## amorphous InGaZnO4 with a low mass density of 5.53 g cm⁻³, Zn atom (bonded to 4 O; 2.47 Å from the defect) at an O vacancy holding one H (charge -1; as H on metal; the missing O was bonded to 1 Ga and 2 Zn; nearest metals Zn at 1.8 Å, Zn at 2.5 Å, Ga at 2.7 Å, Zn at 3.4 Å and Ga at 3.8 Å)
HSE06 on r²SCAN geometries results
remark: such values missed their lab check; a learned potential made the glass; metals trap two of the electrons, and in HSE06 such forms are almost never as stable as charge +1
C_Q (e²qQ/h) of ⁶⁷Zn: -36.9 MHz